When LiBaAlAs2 (space group No. 70) is calculated with r2SCAN, the magnetic moment per atom is 0.00 μB per atom. When TiWO2(PO4)2 (space group No. 4) is calculated with r2SCAN+U, the magnetic moment per atom is 0.00 μB per atom. When MoO3 (molybdenum(VI) oxide) (space group No. 19) is calculated with r2SCAN, the magnetic moment per atom is 0.00 μB per atom. We ran r2SCAN+rVV10 on GdAs23Te12Se24 (space group Cm) (remark: the magnetic order is undecided) and found that its magnetic moment per atom is 0.12 μB per atom. We ran r2SCAN on Ca2ScO3 (space group Immm) and found that its magnetic moment per atom is 0.00 μB per atom. When Ni9Pd2B10 (space group No. 12) is calculated with PBEsol, the magnetic moment per atom is 0.00 μB per atom. When ErRuH5 (space group No. 12) is calculated with r2SCAN (remark: 4f moments left out), the magnetic moment per atom is 0.00 μB per atom. We ran r2SCAN on Rb2Ti6O6N3 (space group No. 162) and found that its magnetic moment per atom is 0.00 μB per atom. We ran PBE0 on A-type lanthana and found that its magnetic moment per atom is 0.00 μB per atom. We ran r2SCAN on Co3Ni2Cu (space group No. 123) (remark: the magnetic order is undecided) and found that its magnetic moment per atom is 1.12 μB per atom. We ran HSE06 on CaAs2O6 (space group P-31m) and found that its magnetic moment per atom is 0.00 μB per atom. We ran r2SCAN on BaYAgTe3 (space group No. 63) and found that its magnetic moment per atom is 0.00 μB per atom. We ran r2SCAN on ZnSi4N4 (space group P21/c) and found that its magnetic moment per atom is 0.00 μB per atom. We ran optB86b-vdW on InSi4S (space group No. 166) and found that its magnetic moment per atom is 0.00 μB per atom. When Ga6Se7 (space group No. 156) is calculated with r2SCAN+rVV10, the magnetic moment per atom is 0.00 μB per atom. When AlGeS (space group No. 166) is calculated with r2SCAN+D4, the magnetic moment per atom is 0.00 μB per atom.